alpha-Al2O3 (#167), yttrium–hafnium defect pair (YAl–HfAl), charge 0, spin 1/2, about C3 symmetry, nucleus: O with 4 Al at 1.86 to 1.99 Å, 3.42 Å from the atom with the most spin, mean of 3 alike by r2SCAN on HSE06 geometries (remark: in a test radical the isotropic part was over 25% off the all-electron value) => isotropic part of the ¹⁷O hyperfine tensor -2.97 MHz, ¹⁷O anisotropic HFCC A_aniso (A∥ = A_iso + 2A_aniso) -0.58 MHz
monoclinic ZrO2 (#14), vacancy–aluminum defect pair (VO–AlZr), charge +2, spin 1/2, on the O site with 3 Zr at a mean 2.09 Å, about C1 symmetry, nucleus: O with 3 Zr at 2.07 to 2.16 Å, 2.76 Å from the atom with the most spin by r2SCAN on HSE06 geometries (remark: in a test radical the isotropic part was over 25% off the all-electron value) => isotropic part of the ¹⁷O hyperfine tensor -7.20 MHz, ¹⁷O anisotropic HFCC A_aniso (A∥ = A_iso + 2A_aniso) -4.33 MHz
monoclinic HfO2 (P21/c), N on O's site next to S on O's site, charge 0, spin 1/2, on the O site with 4 Hf at a mean 2.20 Å and the O site with 3 Hf at a mean 2.08 Å, about C1 symmetry, nucleus: O with 3 Hf at 2.02 to 2.23 Å, 4.86 Å from the atom with the most spin by DD-PBE0 on HSE06 geometries (remark: this charge is never the stable one) => isotropic part of the ¹⁷O hyperfine tensor -6.10 MHz, ¹⁷O anisotropic HFCC A_aniso (A∥ = A_iso + 2A_aniso) -4.37 MHz, nuclear quadrupole coupling constant of ¹⁷O 0.93 MHz, net spin within the atom's Voronoi cell 0.027 electrons